Calculated properties

crystal, symmetry, theory, remark, magnetic moment [μB per atom]
KZnGe (potassium zinc germanide), #194, r2SCAN meta-GGA, -, 0.13
Ca2MgPd2, Immm, r2SCAN meta-GGA, -, 0.00
NaMnTiI7, P63mc, DFT (PBE), -, 0.00
LiMn2P2 (lithium manganese phosphide), #139, DFT (PBEsol), -, 0.60
Li2CuAs (lithium copper arsenide), #194, HSE06 hybrid DFT, -, 0.00
NaAlSe2 (sodium aluminum selenide), #122, r2SCAN meta-GGA, -, 0.00
ZrMn6Sn6 intermetallic, #191, DFT (PBE), -, 0.00
CsCuO, I4/mmm, r2SCAN meta-GGA, -, 0.00
Na2FeF4 (sodium iron fluoride), #8, r2SCAN+rVV10, the magnetic order is undecided, 0.57
SrGeF4, #63, r2SCAN meta-GGA, -, 0.00
Ca4CoO5 (calcium cobalt oxide), #166, r2SCAN meta-GGA, -, 0.00
PbThF6 (lead thorium fluoride), #174, r2SCAN+rVV10, -, 0.00
VCo3Ni intermetallic, #8, r2SCAN meta-GGA, -, 0.91
Rb3Mn2Br7 (rubidium manganese bromide), #139, r2SCAN meta-GGA, -, 0.00
Ag2TcI6 (silver technetium iodide), #162, r2SCAN+rVV10, -, 0.00
Cs2SO4, #164, DFT (PBE), -, 0.00
Ce6Ni6P17, I-43m, r2SCAN meta-GGA, the magnetic order is undecided, 0.06
YTh2FeSb6 (yttrium thorium iron antimonide), #5, r2SCAN meta-GGA, -, 0.00
ordered Mg0.25Cd0.5Zn0.25Po, #121, r2SCAN+rVV10, -, 0.00
V2OBr2, I4/mmm, r2SCAN+rVV10, -, 0.00
CaCs2P2O7, #8, r2SCAN meta-GGA, -, 0.00
Pb2ZnTeO6, R-3, HSE06 hybrid DFT, -, 0.00
Na8Ag2Hg2S7, Fmm2, r2SCAN meta-GGA, -, 0.00
CoCl2 (cobalt chloride), #61, DFT (PBE), -, 0.33
K2Ag3Mn3Te6 (potassium silver manganese telluride), #44, r2SCAN+rVV10, the magnetic order is undecided, 0.31
Ho2CoPa4O14 (holmium cobalt protactinium oxide), #12, r2SCAN+U, 4f moments left out, 0.00
Be2BPN4, #121, r2SCAN meta-GGA, -, 0.00
TaBS, R-3m, r2SCAN+rVV10, -, 0.00
Ag2BaSnSe4 (silver barium tin selenide), #23, r2SCAN+rVV10, -, 0.00
TaOF3, P212121, r2SCAN+rVV10, -, 0.00
RuVO5, Cmcm, r2SCAN+U, -, 0.00
AuVO4 (gold vanadium oxide), #15, DFT (PBE), -, 0.00